Computed values

We ran r2SCAN+rVV10//rev-vdW-DF2 on an adlayer of SiH on Mo(321) (1.11 nm² cell) and found that its mean reaction energy per adsorbate for forming the adlayer from SiH4(g) and H2(g), at 0.9 nm⁻² is -2.05 eV, its mean reaction energy per adsorbate for forming the adlayer from SiH4(g) and H2(g), at 3.6 nm⁻² is -1.96 eV, its mean reaction energy per adsorbate for forming the adlayer from SiH4(g) and H2(g), at 5.4 nm⁻² is -1.84 eV, its mean reaction energy per adsorbate for forming the adlayer from SiH4(g) and H2(g), at 7.2 nm⁻² is -1.75 eV, its mean reaction energy per adsorbate for forming the adlayer from SiH4(g) and H2(g), at 9.0 nm⁻² is -1.65 eV and its mean reaction energy per adsorbate for forming the adlayer from SiH4(g) and H2(g), at 10.8 nm⁻² is -1.61 eV.
When CH3C overlayer on Ru(10-11) (in-plane cell area 0.93 nm²) is calculated with r2SCAN+rVV10//rev-vdW-DF2 (remark: a forced packing, past saturation), the mean reaction energy per adsorbate for forming the adlayer from CH4(g) and H2(g), at 11.9 nm⁻² is 1.79 eV.